First-principles data

r²SCAN+rVV10 predicts that one N2 molecule in amorphous BN with sp² bonding (static geometry at the minimum-energy site of one simulation cell, centre 3.13 Å from the closest atom of the guest-free glass, closest contact N···B = 2.97 Å) (remark: the glass is a bond-switching model; for the intact gas, which may also react with the glass) has a harmonic vibrational frequency of the guest's highest mode with the glass atoms frozen of 2470 cm^-1, a 2nd largest harmonic wavenumber of the guest species with the host immobilized of 150 cm^-1, a 3rd highest harmonic frequency of the guest (host atoms fixed) of 130 cm^-1, an ω_harm of the guest (4th highest mode, fixed host) of 90 cm^-1, an ω_harm of the guest (5th highest mode, fixed host) of 80 cm^-1 and an ω_harm of the guest (6th highest mode, fixed host) of 50 cm^-1. PBE0-D3(BJ) predicts that the gas-phase reaction Ir(OAc)3 → Ir(OAc)2 + OAc has a r(Ir-O), leaving ligand, reactant geometry of 2.060 angstrom, a Σ(Wiberg-Mayer bond orders) to the leaving ligand of 0.86, a QTAIM charge of the leaving ligand in the reactant of -0.49 e and a D_e (frozen fragment geometries) of 494 kJ/mol. ωB97X-D3(BJ) gives gaseous RhHCl2 (name: dichlorohydridorhodium) (remark: a ground state's spin is unsure) a vibrational zero-point energy of 0.239 eV. r²SCAN predicts that an O atom (bonded to 3 Zn; to 4 Zn without the defect; 3.19 Å from the defect) at an O vacancy (charge +2; the missing O was bonded to 4 Zn; nearest metals Zn at 2.4 Å, Zn at 2.5 Å, Zn at 2.5 Å, Zn at 2.7 Å and Zn at 3.6 Å) in amorphous Ga-Zn oxide (Ga:Zn = 1:5) (remark: such values missed their lab check; a learned potential made the glass) has an electric quadrupole coupling constant C_Q of the O-17 nucleus of 3.59 MHz and a η_Q of 0.85. rev-vdW-DF2//PBE0-D3(BJ) gives the gas-phase reaction SiH3CH2CHCH2 → CH3CHCH2 + SiH2 (remark: the same calculation in ωB97M-V missed its lab check on main-group barriers) an enthalpy of activation at 298 K for a single step of 244.4 kJ/mol. harmonic transition-state theory on optB88-vdW//rev-vdW-DF2 gives loss of H from the side group of cyclo[C(C(CH3)2)CHCHC(CH3)(O)CHCH]* to the surface, giving cyclo[C(C(CH2)(CH3))CHCHC(CH3)(O)CHCH]* + H*, on Ru(10-11) (remark: the same calculation in rev-vdW-DF2 missed its lab check on barriers) a decadic logarithm of the forward rate coefficient in s⁻¹ at 200 °C of 9.1, a decadic logarithm of the forward rate coefficient in s⁻¹ at 300 °C of 9.8, a decadic logarithm of the forward rate coefficient in s⁻¹ at 400 °C of 10.3 and a log10 of the reverse rate constant in s⁻¹ at 300 °C, per site at unit coverages of 5.1. rev-vdW-DF2//r²SCAN+rVV10 gives the reaction C6H9* + H2 → hexyne + H* at a full inhibitor layer of 3-hexyne (bound by hexyne → C6H9* + ½ H2; 2.8 per nm²) on bare TiN(100) (1.78 nm² cell) (remark: r2SCAN+rVV10 missed its lab check on layers' densities and losses) an activation barrier from the adsorbed state of 0.65 eV, a TS energy relative to separated reactants of 0.49 eV, an energy change of reaction from isolated reactants to adsorbed products of 0.03 eV, a reaction energy to the fully separated products, referenced to the separated reactants of 0.64 eV and a gaseous product desorption energy of 0.61 eV. LC-ωPBE-D3(BJ)/SMD//B3LYP-D4 predicts that Si nitride Si-N scission by HF (Si(NH2)3-NHSi(NH2)3 cluster, aqueous phase) (3 additional explicit H₂O, etchant at 1 mol L⁻¹, associative reaction path) (remark: this method missed its lab check) has a ΔG(TS4) vs. separated reactants (Si–N cleavage, 25 °C) of -20.6 kJ/mol and a Gibbs energy ΔG of the post-reactive complex relative to the reactants at infinite separation (25 °C) of -75.6 kJ/mol.